First-principles data

DFT (LDA) predicts that SnCuO2 (P4mm, no. 99) has a formation enthalpy of -1.0 eV atom⁻¹. DFT (PBEsol) predicts that SnCs2BrClI4 (I4mm, no. 107) has a formation enthalpy of -1.2 eV atom⁻¹. PET-OMat-S+D3(BJ) (machine-learned potential) gives LaAsTe (Pnma, no. 62) a formation enthalpy of -1.4 eV atom⁻¹. PBE+D3(BJ) gives Sn3VS8 (P-3m1, no. 164) (remark: doubtful: the cell's symmetry or starting geometry may have kept it from a lower structure) a formation enthalpy of -0.6 eV atom⁻¹. DFT (PBEsol) gives Al2In2As3Sb (Pmm2, no. 25) a formation enthalpy of -0.2 eV atom⁻¹. DFT (PBE) predicts that scandium oxide (R-3c, no. 167) has a formation enthalpy of -3.5 eV atom⁻¹. In the lab, Sc2O3 (Ia-3) shows a formation enthalpy of -455.4 kcal/mol (298 K). MACE-MPA-0 (machine-learned potential) predicts that Co3FeAl2 (P-3m1, no. 164) has a formation enthalpy of -0.4 eV atom⁻¹. PET-OMAD-S (machine-learned potential) predicts that Ta6C5Si (C2/m, no. 12) has a formation enthalpy of -0.4 eV atom⁻¹. DFT (LDA) gives ZnMnTe2 (Pnnm, no. 58) a formation enthalpy of 0.0 eV atom⁻¹. DFT (PBEsol) gives Au3Ga2Ba (P-3m1, no. 164) a formation enthalpy of -0.5 eV atom⁻¹. PBE+D3(BJ) predicts that hafnium ditelluride (P6_3mc, no. 186) has a formation enthalpy of -0.8 eV atom⁻¹. DFT (PBE) predicts that ZrHfC2 (Pmmn, no. 59) (remark: doubtful: it includes the strain energy of another functional's geometry) has a formation enthalpy of -1.0 eV atom⁻¹.